formula & symmetry & functional & mass density [g/cm^3] & decomposition energy (negative if stable) [meV atom⁻¹] & cohesive energy [eV/atom] \\
\hline
BaO$_4$Pb$_3$ & P$\bar{6}$2c & r2SCAN+rVV10 & 8.38 & -12 & 4.55 \\